Calculated properties

Task: estimate the EAM (force field) result for CoPd3Ni4 (I4/mmm).
Answer: wavenumber of the lowest-lying optical phonon at the Brillouin zone centre (negative if imaginary) 104.5 1/cm

Task: estimate the HISS result for YbPt3 (Pm-3m).
Answer: density of states N(E) averaged over approximately EF ± 0.2 eV 1.143 states/eV per atom and average vF 3.186 10⁵ m/s